Simulation summary

| Formula | Space group | System | Functional | Remark | Result | experimental value |
|---|---|---|---|---|---|---|
| CrN2Nb | Pmm2 | under uniaxial strain of +1.2% in the [001] direction | CHGNet 0.3.0 (machine-learned potential) | - | ΔE vs. the undeformed cell 0.926 meV per atom; σ_uniaxial (tensile > 0) 2.355 GPa | - |
| silver tantalate | R-3c | ε = +4.5% along [1-100], all other strain components zero | HSE06@PBE | - | calculated smallest direct gap 3.760 eV | - |
| AlF6NiRb | Imma | - | PBE+U | - | magnetic moment per atom 0.00 μ_B/atom | - |
| AuBi3 | Pm-3m | - | DFT-LDA | - | ΔEf 0.17 eV atom⁻¹ | - |
| LuO8Ta2Y | P2 | (010)-plane biaxial strain: +2.4%, cell clamped out of plane | SCAN | - | electron band mass 2.05 m0 | - |
| HfZrTi2Si4 | Pm | -0.5% biaxial strain in the (001) plane | GGA-PBE | - | a 5.137 Å; unit cell dimension b 3.700 Å; cell length c 6.812 Å; D_calc 6.129 g cm⁻³; avg. NN distance rNN 2.536 Å; smallest first-neighbour distance of hafnium 2.657 Å | - |
| Mg2O4V | Fd-3m | - | DFT-LDA | - | a 8.241 Å; D_calc 3.882 g cm⁻³; avg. NN distance rNN 1.872 Å; smallest first-neighbour distance of vanadium 1.800 Å; maximum first-shell V–neighbour separation r_max 1.800 Å | a = 8.39 Å (inverse spinel), density 3.66 g/cm³ (spinel, X-ray density) |
| Bi4CrMo | C2 | - | DFT-LDA | - | calculated VBM–CBM gap 0.00 eV | - |
| Ag3Au | Pmmn | under uniaxial strain of +2.4% in the [010] direction | GGA-PBEsol | - | calculated VBM–CBM gap 0.00 eV | - |
| As5C2Nb6W | P3m1 | - | GGA-PBEsol | - | electronic density of states near the Fermi level (within about 0.4 eV) 0.387 states/eV per atom | - |
| Cs2NaBr3 | P-3m1 | - | PET-MAD-S 1.6 (machine-learned potential) | without LO-TO splitting | highest-frequency Γ mode without LO–TO splitting 157 cm-1 | - |
| B2C2InLi | Imm2 | at the lattice parameters of LiAgB2C2 | GGA-PBEsol | - | electronic density of states near the Fermi level (within about 0.4 eV) 0.182 states/eV per atom | - |